We ran GGA-PBEsol on Cd3Mg3S5Se (P3m1, No. 156) and found that its softest optical mode frequency at q = 0 (negative if unstable) is 27.06 cm⁻¹, its average electronic part of the relative permittivity is 5.201 and its direction-averaged n(0) is 2.281.
We ran rSCAN on trigonal Te (P3121) (remark: doubtful: it relaxed to a cell whose proportions differ from the given one's by over 8%) and found that its softest optical mode frequency at q = 0 (negative if unstable) is 83.23 cm⁻¹.